Formula & Symmetry & Method & Result \\
\hline
Cs$_{3}$Sr$_{2}$CaF$_{9}$ & P$\bar{3}$m1, No. 164 & r²SCAN & ΔH$_{f}$ -3.69 eV per atom \\
Ta$_{10}$SeS$_{3}$ & P4mm, No. 99 & r2SCAN+rVV10 & Ta 5d partial density of states at the Fermi level per eV per Ta atom 0.55; Se 4p partial density of states at the Fermi level per eV per Se atom 0.092; S 3p partial density of states at the Fermi level per eV per S atom 0.083 \\
CaMo(BO$_{3}$)$_{2}$ & C2/c, No. 15 & HSE & calculated band gap 2.09 eV \\
SbO$_{2}$(OH) & Fdd2, No. 43 & r²SCAN & minimum O–H interatomic distance 0.97 Å; minimum Sb–O interatomic distance 1.92 Å \\
SrIrTeO6 & P312 & r²SCAN & hole effective mass m$_{h}$* in the (001) plane 3.0 m₀; hole mass parallel to the c-axis 23 m₀ \\
CaPbZn$_{2}$F$_{8}$ & I$\bar{4}$, No. 82 & r2SCAN shifted to the HSE06 gap & absorption threshold for vertical transitions at α = 1 μm⁻¹ 6.56 eV; calculated onset–gap separation (E$_{onset}$ − E$_{gap}$) 0.01 eV; absorption threshold for vertical transitions at α = 10 μm⁻¹ 6.60 eV; absorption coefficient at 589 nm from direct transitions 0.00 per μm; ideal solar cell efficiency η (thickness L = 0.5 μm, direct absorption) 0.0 % \\
Rb$_{4}$HgCl$_{6}$ & R$\bar{3}$c, No. 167 & r2SCAN+rVV10 & mean Bader effective charge Q$_{B}$ of Rb 0.86 e; mean Bader effective charge Q$_{B}$ of Hg 0.91 e; mean Bader effective charge Q$_{B}$ of Cl -0.73 e \\
La$_{2}$MnPt$_{3}$Sb$_{4}$ & P$\bar{4}$m2, No. 115 & r²SCAN & mean Bader effective charge Q$_{B}$ of La 1.62 e; mean Bader effective charge Q$_{B}$ of Mn 0.57 e; mean Bader effective charge Q$_{B}$ of Pt -1.22 e; mean Bader effective charge Q$_{B}$ of Sb -0.04 e \\
TlRa$_{2}$SbO$_{6}$ & Fm$\bar{3}$m, No. 225 & HSE & calculated band gap 0.75 eV \\
Nb$_{2}$Fe$_{3}$Sn & P6$_{3}$/mmc, No. 194 & r²SCAN & unscreened Drude plasma energy 1.84 eV; position of the lowest plasmon resonance 18.72 eV; solar absorptance α$_{s}$ (opaque) 41 %; luminous transmittance of a 10 nm thick film 20 %; spectral width of the hyperbolic regime 0.00 eV; interband ε$_{2}$ averaged over 800–2500 nm 49 \\
Tl$_{3}$Cu$_{3}$V$_{2}$S$_{8}$ & C2, No. 5 & r²SCAN & volume 23.5 Å^3/atom \\
K$_{2}$TlCrCl$_{6}$ & P2$_{1}$/c, No. 14 & r2SCAN+U+rVV10 & max. atomic-sphere spin moment m$_{s}$ 2.76 μ_B; min E(other magnetic orders) − min E(altermagnetic orders) -0.3 meV per magnetic atom \\